formula & space group & case & theory & remark & formation energy E$_{f}$ [eV] \\
\hline
potassium zinc telluride K$_{2}$ZnTe$_{2}$ & C2/c & neutral tellurium-on-zinc antisite defect (Te$_{\mathrm{Zn}}$), supercell size: 30 atoms, reference: pure elements & HSE & doubtful: it includes the strain energy of another functional's geometry & 2.43 \\
CdHgZn2S4 & Pm & neutral Zn-on-Cd antisite, 32-atom cell, from the pure elements & r²SCAN & - & -0.41 \\
Mg2LaNi9 & R-3m & neutral Ni vacancy (site 1 of 3), 36-atom cell, from the pure elements & HSE & doubtful: it includes the strain energy of another functional's geometry & 0.93 \\
In2SeS & P63mc & neutral Se vacancy (site 1 of 2), 48-atom cell, from the pure elements & r²SCAN & doubtful: it includes the strain energy of another functional's geometry & 2.33 \\
Sn$_{7}$SiGe$_{8}$ & P1 & neutral germanium monovacancy (V$_{\mathrm{Ge}}$) (site 2 of 8), supercell size: 32 atoms, reference: pure elements & HSE & doubtful: it includes the strain energy of another functional's geometry & 1.30 \\
La2ScAg & P4mm & neutral Ag-on-Sc antisite, 32-atom cell, from the pure elements & HSE & doubtful: it includes the strain energy of another functional's geometry & 0.14 \\
SnZnGe$_{2}$O$_{7}$ & C2 & neutral zinc-on-germanium antisite defect (Zn$_{\mathrm{Ge}}$), supercell size: 33 atoms, reference: pure elements & r²SCAN & - & 5.00 \\
Ba-Ca-Mg compound Ba$_{3}$CaMg & Cmcm & neutral magnesium monovacancy (V$_{\mathrm{Mg}}$), supercell size: 30 atoms, reference: pure elements & r²SCAN & - & 0.75 \\
indium gallium aluminum phosphide In$_{2}$GaAl$_{4}$P$_{7}$ & Imm2 & neutral gallium-on-phosphorus antisite defect (Ga$_{\mathrm{P}}$) (next to 4 Al), supercell size: 28 atoms, reference: pure elements & r²SCAN & - & 3.69 \\
Sr-Ta-Ir compound SrTaIr & P4/nmm & neutral iridium monovacancy (V$_{\mathrm{Ir}}$), supercell size: 24 atoms, reference: pure elements & OFR2 & doubtful: it includes the strain energy of another functional's geometry & 4.29 \\
La5Ru2Sn & Fmmm & neutral O interstitial, 32-atom cell, from the pure elements & HSE & doubtful: it includes the strain energy of another functional's geometry & -5.13 \\
Mo-Ir-Cu compound Mo$_{6}$IrCu & Pm$\bar{3}$ & neutral iridium monovacancy (V$_{\mathrm{Ir}}$), supercell size: 32 atoms, reference: pure elements & r²SCAN & - & 3.45 \\
Sc-Ru-Bi compound Sc$_{6}$RuBi$_{2}$ & P$\bar{6}$2m & neutral scandium monovacancy (V$_{\mathrm{Sc}}$) (12-fold site), supercell size: 27 atoms, reference: pure elements & GGA-PBEsol & - & 2.15 \\
Zn$_{3}$MgSeTe$_{3}$ & R3m & neutral selenium-on-tellurium antisite defect (Se$_{\mathrm{Te}}$) (site 3 of 3), supercell size: 32 atoms, reference: pure elements & GGA-PBEsol & - & -0.44 \\
Zr5V2C2N5 & P1 & neutral N vacancy (site 3 of 5), 28-atom cell, from the pure elements & LDA & doubtful: it includes the strain energy of another functional's geometry & 3.95 \\
In2AlSb3 & Pmmn & neutral In vacancy (site 2 of 2), 24-atom cell, from the pure elements & LDA & - & 0.84 \\
RuCo2PtAl4 & Cmmm & neutral Co vacancy, 32-atom cell, from the pure elements & r²SCAN & doubtful & 0.76 \\
Pd-Au-In compound PdAu$_{2}$In & I$\bar{4}$m2 & neutral indium monovacancy (V$_{\mathrm{In}}$), supercell size: 32 atoms, reference: pure elements & r²SCAN+SOC & doubtful: it includes the strain energy of another functional's geometry & 1.46 \\
Sr-Pd-Al compound SrPd$_{4}$Al$_{8}$ & C2/m & neutral palladium-on-aluminum antisite defect (Pd$_{\mathrm{Al}}$) (10-fold site), supercell size: 26 atoms, reference: pure elements & r²SCAN+rVV10+SOC & - & -0.13 \\
Si & P222$_{1}$ & neutral hydrogen interstitial (H$_{\mathrm{i}}$), supercell size: 72 atoms, reference: pure elements & BEEF-vdW & doubtful: it includes the strain energy of another functional's geometry & 1.51 \\
LaAg5Zn7 & C2 & neutral Zn vacancy (next to 4 Ag, 2 La and 6 Zn), 26-atom cell, from the pure elements & GGA-PBEsol & - & 0.72 \\
Al$_{5}$P$_{2}$Sb$_{3}$ & R3m & neutral phosphorus monovacancy (V$_{\mathrm{P}}$) (site 1 of 2), supercell size: 70 atoms, reference: pure elements & SCAN+rVV10 & doubtful: it includes the strain energy of another functional's geometry & 3.86 \\
CdAl2SnO6 & R3 & neutral Al-on-Sn antisite, 40-atom cell, from the pure elements & LDA & doubtful: it includes the strain energy of another functional's geometry & -1.10 \\
Mg5AgIn4 & P4/mmm & neutral Ag vacancy, 40-atom cell, from the pure elements & LDA & doubtful: it includes the strain energy of another functional's geometry & 0.74 \\